DFT results

r2SCAN+rVV10 gives W on Zr's site in free-standing monolayer 1T-ZrS2 (remark: not checked against measurements) a formation energy when neutral (from bcc W and hcp Zr) of 4.57 eV.